Computed values

Task: estimate the r²SCAN with HSE06 band edges result for Mn on Al's site in InAl7N8 in Cm (an ordered alloy, on the 4b site with 4 N neighbours at a mean 1.90 Å, with the pure elements as reservoirs) (remark: not checked against measurements).
Answer: formation energy with Fermi level in mid gap 2.92 eV and most stable charge with Fermi level in mid gap 0.00 e

Task: estimate the r²SCAN with HSE06 band edges result for a Re-for-Sc substitution in monoclinic ScAl7N8 in Cm (ordered alloy, elemental reference states for all atomic chemical potentials) (remark: not checked against measurements).
Answer: formation energy with Fermi level in mid gap 6.01 eV and most stable charge with Fermi level in mid gap 2 e

Task: estimate the rev-vdW-DF2 with HSE06 band edges result for a C interstitial defect in tetragonal BaTiO3 in P4mm (using elemental reference phases for the atomic chemical potentials) (remark: the perfect host is probably unstable at 0 K; a lower state may be missing; not checked against measurements).
Answer: formation energy with Fermi level in mid gap 1.29 eV and most stable charge with Fermi level in mid gap 4 e

Task: estimate the HSE result for a Mo interstitial defect in 3C-SiC (using elemental reference phases for the atomic chemical potentials) (remark: a lower state may be missing; a hybrid suits this metal reservoir poorly; not checked against measurements).
Answer: formation energy with Fermi level in mid gap 8.57 eV, most stable charge with Fermi level in mid gap 1 e, formation energy with Fermi level at valence band top (charge +3) 6.12 eV, formation energy with Fermi level at valence band top (charge +2) 6.62 eV, formation energy with Fermi level at valence band top (charge +1) 7.46 eV and formation energy with Fermi level at valence band top (charge 0) 9.03 eV

Q: What does r²SCAN+rVV10 with HSE06 band edges give for a C interstitial defect in AlSb (using elemental reference phases for the atomic chemical potentials) (remark: a lower state may be missing; not checked against measurements)?
A: The formation energy with Fermi level in mid gap is 4.08 eV and the most stable charge with Fermi level in mid gap is 0.00 e.

Q: What does rev-vdW-DF2 with HSE06 band edges give for a Ta interstitial defect in AlAs (using elemental reference phases for the atomic chemical potentials) (remark: a lower state may be missing; not checked against measurements)?
A: The formation energy with Fermi level in mid gap is 3.78 eV and the most stable charge with Fermi level in mid gap is 1 e.

Q: What does rev-vdW-DF2 with HSE06 band edges give for interstitial Cu in α-Ga2O3 in R-3c (with the pure elements as reservoirs) (remark: a lower state may be missing; not checked against measurements)?
A: The formation energy with Fermi level in mid gap is 2.65 eV and the most stable charge with Fermi level in mid gap is 2 e.

Q: What does HSE give for a Zn-for-Mo substitution in 3R-MoS2 in R3m (using elemental reference phases for the atomic chemical potentials) (remark: a hybrid suits this metal reservoir poorly; not checked against measurements)?
A: The formation energy with Fermi level in mid gap is 5.12 eV, the most stable charge with Fermi level in mid gap is -1 e, the formation energy with Fermi level at valence band top (charge 0) is 5.61 eV, the formation energy with Fermi level at valence band top (charge -1) is 5.79 eV, the formation energy with Fermi level at valence band top (charge -2) is 6.64 eV and the formation energy with Fermi level at valence band top (charge -3) is 7.94 eV.